Simulation summary

Calculations on rhombohedral Cd3ZnS3Te (R3m) with Stillinger-Weber (force field) yield a shear modulus (VRH average) of 34.01 GPa, an E_VRH of 86.16 GPa, an elastic modulus C11 of 109.6 GPa, an elastic modulus C12 of 41.26 GPa, an elastic modulus C13 of 34.80 GPa and an elastic modulus C33 of 113.2 GPa.
With r²SCAN+SOC, we obtain for a substitutional Hf impurity at the Ti site in tetragonal TiNb2 (I4/mmm) (sublattice concentration 1/9) (remark: doubtful: it includes the strain energy of another functional's geometry) a substitution energy of 0.07 eV.
With N12, we obtain for a substitutional Hf impurity at the Sn site in stannite Cu2HgSnSe4 (sublattice concentration 1/4) (remark: doubtful: it includes the strain energy of another functional's geometry) a substitution energy of -1.42 eV.
With r²SCAN, we obtain for monoclinic Co5Ni4Cu3 (Cm) a volume per atom of 10.9 Å³ per atom.
Calculations on tetragonal FePt4Zn (P4/mmm) with r²SCAN yield a net spin moment of 0.65 Bohr magnetons per atom.
With SOGGA, we obtain for monoclinic Mn7VB8 (Cc) (two solute atoms far from each other) a density of states within about 0.4 eV of the Fermi energy of 0.700 states/eV per atom, a spin polarisation near the Fermi level of 25.53 %, a total magnetization of the cell of 22.3 Bohr magnetons and a maximum atom-resolved spin moment of 1.757 Bohr magnetons.
With r²SCAN+D3(BJ), we obtain for a substitutional Cl impurity at the S site (site 1 of 8) in trigonal Hf2ZrNbS8 (P3m1) (sublattice concentration 1/32) a lattice parameter a of 3.573 angstrom, a unit-cell parameter c of 23.47 angstrom, a mean dopant–neighbour distance over the 3 closest atoms of 2.638 angstrom and a relative variation of the volume per atom of -0.232 %.
Calculations on a neutral Pd-site vacancy (site 4 of 4) in tetragonal HfPd9Bi2 (P4/mmm) (24-atom supercell, referenced to the pure elements) with PBEsol yield a formation energy of 1.61 eV.
Calculations on a (101) film of PdAuAl4 (about 14 Å thick ({111} on the underlying cubic axes)) with HSE06 yield a calculated E_gap of 0.00 eV.
With PBEsol, we obtain for monoclinic RuIr2Co (Cm) (remark: doubtful) a net spin moment of 0.35 Bohr magnetons per atom.
Calculations on a substitutional Bi impurity at the Te site in trigonal GaAlTeS (P3m1) (sublattice concentration 1/9) with HSE06+D3(BJ) (remark: doubtful: the k-mesh, or the interpolation on it, may be too coarse) yield a calculated width of the largest electronic gap close to E_F of 0.570 eV, a total magnetization of the cell of 1 Bohr magnetons and a maximum atom-resolved spin moment of 0.202 Bohr magnetons.
Calculations on Sn substituting for Ge in Zr3Nb2Ge3 (P63/mcm) (1 in 12) with rev-vdW-DF2 (remark: doubtful: it includes the strain energy of another functional's geometry) yield a substitution energy of 1.19 eV.
Calculations on triclinic SiAsS (P-1) with PBE0-1/3 yield a calculated E_gap of 3.26 eV.
With r²SCAN, we obtain for a substitutional N impurity at the O site (2-fold site) in orthorhombic SbTaO4 (Pnna) (doped with 3.12% nitrogen) a calculated gap between the highest occupied and lowest unoccupied levels of 1.147 eV.
Calculations on orthorhombic Hf5NbRu6 (Immm) with BEEF-vdW yield a density of states within about 0.4 eV of the Fermi energy of 0.524 states/eV per atom.
With SOGGA, we obtain for triclinic ZnCd3Te4 (P1) (remark: doubtful: it includes the strain energy of another functional's geometry) a heat of formation of -0.21 eV/atom.